Computed values

Compound	Space group	Case	Functional	Remark	Result
ZnWO3F2	Cmcm	W on Zn's site, in the growth that favours it most	r²SCAN with HSE06 band edges	further charges may be stable	formation energy in the +4 charge state with the Fermi level at the valence band maximum -12.16 eV; formation energy in the +3 charge state with the Fermi level at the valence band maximum -9.18 eV; formation energy in the +2 charge state with the Fermi level at the valence band maximum -5.56 eV; formation energy in the +1 charge state with the Fermi level at the valence band maximum -1.70 eV
Dy2Co(SO4)2(TeO3)2	P-1, #2	at T = 300 K	r²SCAN+U	-	ω at 90% κ_ph accumulation (100 nm grains) 202 cm-1